Computed values

TlHg2TcCl8 (P-1) | r2SCAN+rVV10 shifted to the HSE06 gap | optical absorption coefficient for vertical transitions at a wavelength of 589 nm 24 per μm
Sc3MnB7 (Cmcm) | r2SCAN+SOC | MAE density 0.0050 MJ/m³ | anisotropy energy E_ani 0.0034 meV per magnetic atom
sodalite-type Cd4Al6O12S, p-type conduction | HSE06+SOC (remark: The holes are so heavy that they may hop rather than move in bands, which the calculation assumes) | highest power factor normalised by the relaxation time at room temperature 7.7 ×10¹⁰ W/(m K² s) | highest power factor normalised by the relaxation time at 600 K 7.7 ×10¹⁰ W/(m K² s) | highest power factor normalised by the relaxation time at 900 K 8.7 ×10¹⁰ W/(m K² s)
GeS2 (I-42d), Ho on Ge's site | r2SCAN with HSE06 band edges | no-phonon line energy for electron trapping by the defect in charge state 0 2.82 eV | reorganization energy for electron capture by the q = 0 defect 1.15 eV | average phonon energy ⟨ħω⟩ for electron trapping at a defect of charge 0 21 meV | classical barrier for nonradiative electron capture in the 0 charge state 0.61 eV | peak photon energy emitted if electron capture by the 0 charge state is radiative 1.67 eV | PL FWHM (300 K, electron capture, initial charge 0) 0.59 eV
Dy2Au2In (P4/mbm), 197Au Mössbauer spectrum | r2SCAN | Mössbauer quadrupole splitting of gold 2.27 mm/s | zz component of the Au electric-field-gradient tensor in its principal axis system 20.2 ×10²¹ V/m² | asymmetry parameter η of the Au EFG tensor 0.62
Ba3P14 (P21/c) | r2SCAN+SOC | Seebeck coefficient at zero doping and 900 K with 1/τ(E) ∝ DOS(E) -775 μV/K
Th2Se5 (Pbcn), at the r2SCAN geometry | G0W0 and the Wannier-Mott model, for the lowest exciton, which may be dark or indirect (remark: with the binding by the Wannier–Mott model) | theoretical optical bandgap 1.45 eV
Na2TlIrCl8 (P2/m) | r2SCAN+rVV10 | zz component of the Ir electric-field-gradient tensor in its principal axis system -17.9 ×10²¹ V/m² | asymmetry parameter η of the Ir EFG tensor 0.08 | Ir quadrupolar coupling constant CQ (absolute value) 352 MHz | highest NQR transition frequency for Ir 176 MHz
Sc2Co3Pt (R-3m) | r2SCAN | zz component of the Pt electric-field-gradient tensor in its principal axis system -33.9 ×10²¹ V/m² | asymmetry parameter η of the Pt EFG tensor 0.00
Mn2VGa (Fm-3m), neutral gallium vacancy, Ga-rich conditions | r2SCAN (remark: ends as V on Ga's site beside a vacancy of V) | E_form 1.94 eV
La2IrS (R-3m) | r2SCAN+rVV10 | zz component of the Ir electric-field-gradient tensor in its principal axis system -11.8 ×10²¹ V/m² | asymmetry parameter η of the Ir EFG tensor 0.00
TlCd(NO2)3 (R3), interstitial Tl | r2SCAN with HSE06 band edges | classical hole capture barrier (q = 0) 0.44 eV
BiMgF6 (R-3) | HSE06 | theoretical smallest direct band-gap energy Eg,dir 1.58 eV | theoretical E_gap with SO coupling 1.33 eV
PuNi3-type ThFe3 | r2SCAN+SOC | MAE density 0.40 MJ/m³ | anisotropy energy E_ani 0.054 meV per magnetic atom
γ-Ca2GeO4, nitrogen-on-oxygen substitution, 4c site (0.41, 0.25, 0.26) | r2SCAN with HSE06 band edges | (+3/+2) defect level above the top of the valence band 0.84 eV
chalcopyrite MgSiAs2, silicon vacancy | HSE06 | (0/-2) defect level above the top of the valence band 1.62 eV | (0/-2) defect level below the bottom of the conduction band 0.19 eV